Calculated properties

Task: estimate the HSE06 result for rhombohedral La<sub>3</sub>Au<sub>3</sub>AsP<sub>2</sub>H<sub>3</sub> (R3) (remark: doubtful: it includes the strain energy of another functional's geometry).
Answer: LaAuAsH–LaAuPH mixing energy (P3m1 endmembers as reference) -2.303 meV per atom